Calculated properties

## AgHg<sub>2</sub>InSe<sub>4</sub> in I-42m, No. 121
PBEsol results
Voigt–Reuss–Hill shear modulus: 14.42 GPa
E<sub>Hill</sub>: 39.65 GPa
elastic constant C<sub>11</sub>: 63.64 GPa
elastic constant C<sub>12</sub>: 47.68 GPa
elastic constant C<sub>13</sub>: 47.44 GPa
elastic constant C<sub>33</sub>: 62.88 GPa

## Ga<sub>3</sub>InO<sub>8</sub>Zn<sub>2</sub> in R-3m, No. 166
PBEsol results
Voigt–Reuss–Hill shear modulus: 75.15 GPa
E<sub>Hill</sub>: 196.9 GPa
elastic constant C<sub>11</sub>: 281.8 GPa
elastic constant C<sub>12</sub>: 120.2 GPa
elastic constant C<sub>13</sub>: 108.8 GPa

## LiNaRb<sub>2</sub>Te<sub>2</sub> in P-4m2, No. 115
PET-OMat-S (machine-learned potential) results
Voigt–Reuss–Hill shear modulus: 8.85 GPa
E<sub>Hill</sub>: 22.52 GPa
elastic constant C<sub>11</sub>: 30.74 GPa
elastic constant C<sub>12</sub>: 8.46 GPa
elastic constant C<sub>13</sub>: 11.54 GPa
elastic constant C<sub>33</sub>: 24.39 GPa

## AlRh<sub>6</sub>Si<sub>4</sub> in P-6m2, No. 187
PET-MAD-S 1.6 (machine-learned potential) results
Voigt–Reuss–Hill shear modulus: 65.16 GPa
E<sub>Hill</sub>: 176.6 GPa
elastic constant C<sub>11</sub>: 298.1 GPa
elastic constant C<sub>12</sub>: 146.2 GPa
elastic constant C<sub>13</sub>: 182.4 GPa
elastic constant C<sub>33</sub>: 221.9 GPa

## Hf<sub>3</sub>O<sub>2</sub>S<sub>2</sub>Sc in P3m1, No. 156
SevenNet-0 (machine-learned potential) results
remark: doubtful: it relaxed to a cell whose proportions differ from the given one's by over 8%
Voigt–Reuss–Hill shear modulus: 51.71 GPa
E<sub>Hill</sub>: 140.7 GPa
elastic constant C<sub>11</sub>: 233.8 GPa
elastic constant C<sub>12</sub>: 108.6 GPa
elastic constant C<sub>13</sub>: 151.1 GPa
elastic constant C<sub>33</sub>: 238.2 GPa

## AuGeLaZn<sub>2</sub> in Imm2, No. 44
PET-OMat-S (machine-learned potential) results
Voigt–Reuss–Hill shear modulus: 33.98 GPa
E<sub>Hill</sub>: 89.30 GPa
Hill-averaged Poisson ratio: 0.314
longitudinal acoustic velocity (polycrystalline average): 3.780 km/s
S-wave velocity of the polycrystalline material: 1.968 km/s
θ<sub>D</sub> from the mean sound velocity: 239.9 K

## HfCrSi2C4 in P3m1
MACE-MPA-0 (machine-learned potential) results
remark: doubtful: the cell is unstable against strain in DFT
Voigt–Reuss–Hill shear modulus: 32.56 GPa
E<sub>Hill</sub>: 91.41 GPa
elastic constant C<sub>11</sub>: 276.9 GPa
elastic constant C<sub>12</sub>: 107.9 GPa
elastic constant C<sub>13</sub>: 92.82 GPa
elastic constant C<sub>33</sub>: 283.9 GPa

## AsAt<sub>2</sub>Cd<sub>4</sub>P in I-4, No. 82
PET-MAD-S 1.6+D3(BJ) (machine-learned potential) results
Voigt–Reuss–Hill shear modulus: 8.84 GPa
E<sub>Hill</sub>: 24.43 GPa
max. Γ phonon freq. (computed cell): 348.9 cm-1
formation energy referenced to the I-42d phases of Cd<sub>2</sub>PAt and Cd<sub>2</sub>AsAt: 0.293 meV atom⁻¹
Hill-averaged Poisson ratio: 0.382
longitudinal acoustic velocity (polycrystalline average): 2.767 km/s

## Hg<sub>3</sub>MgS<sub>2</sub>Te<sub>2</sub> in Amm2, No. 38
PBEsol results
Voigt–Reuss–Hill shear modulus: 12.33 GPa
E<sub>Hill</sub>: 34.05 GPa
Hill-averaged Poisson ratio: 0.381
longitudinal acoustic velocity (polycrystalline average): 3.084 km/s
S-wave velocity of the polycrystalline material: 1.354 km/s
θ<sub>D</sub> from the mean sound velocity: 147.9 K

## Ba4AsSe2F in P2/m
PET-MAD-S 1.6+D3(BJ) (machine-learned potential) results
Voigt–Reuss–Hill shear modulus: 21.24 GPa
E<sub>Hill</sub>: 52.91 GPa
Hill-averaged Poisson ratio: 0.246
longitudinal acoustic velocity (polycrystalline average): 3.587 km/s
S-wave velocity of the polycrystalline material: 2.082 km/s
θ<sub>D</sub> from the mean sound velocity: 212.4 K

## CsLiS in P4/nmm
PET-OMAD-S (machine-learned potential) results
Voigt–Reuss–Hill shear modulus: 15.82 GPa
E<sub>Hill</sub>: 38.19 GPa
elastic constant C<sub>11</sub>: 46.65 GPa
elastic constant C<sub>12</sub>: 12.38 GPa
elastic constant C<sub>13</sub>: 14.34 GPa
elastic constant C<sub>33</sub>: 26.34 GPa

## F<sub>2</sub>Mg<sub>4</sub>O<sub>3</sub> in C2/m, No. 12
PET-OMAD-S (machine-learned potential) results
Voigt–Reuss–Hill shear modulus: 75.71 GPa
E<sub>Hill</sub>: 186.2 GPa
Hill-averaged Poisson ratio: 0.230
longitudinal acoustic velocity (polycrystalline average): 8.157 km/s
S-wave velocity of the polycrystalline material: 4.832 km/s
θ<sub>D</sub> from the mean sound velocity: 729.4 K

## WRu2Ni in P4/mmm
MACE-MPA-0 (machine-learned potential) results
Voigt–Reuss–Hill shear modulus: 145.2 GPa
E<sub>Hill</sub>: 377.8 GPa
elastic constant C<sub>11</sub>: 502.2 GPa
elastic constant C<sub>12</sub>: 213.9 GPa
elastic constant C<sub>13</sub>: 255.2 GPa
elastic constant C<sub>33</sub>: 406.6 GPa

## NaInSiO4 in I-4
SevenNet-l3i5+D3(BJ) (machine-learned potential) results
Voigt–Reuss–Hill shear modulus: 18.40 GPa
E<sub>Hill</sub>: 48.92 GPa
elastic constant C<sub>11</sub>: 67.13 GPa
elastic constant C<sub>12</sub>: 36.23 GPa
elastic constant C<sub>13</sub>: 40.69 GPa
elastic constant C<sub>33</sub>: 60.93 GPa

## AlSSeTl in Pm, No. 6
vdW-DF2 results
Voigt–Reuss–Hill shear modulus: 9.26 GPa
E<sub>Hill</sub>: 24.39 GPa
Hill-averaged Poisson ratio: 0.317

## Bi<sub>2</sub>CuGa<sub>3</sub>Se<sub>2</sub> in P-4m2, No. 115
PET-OMat-S (machine-learned potential) results
Voigt–Reuss–Hill shear modulus: 20.67 GPa
E<sub>Hill</sub>: 53.46 GPa
elastic constant C<sub>11</sub>: 76.97 GPa
elastic constant C<sub>12</sub>: 22.56 GPa
elastic constant C<sub>13</sub>: 34.17 GPa
elastic constant C<sub>33</sub>: 53.79 GPa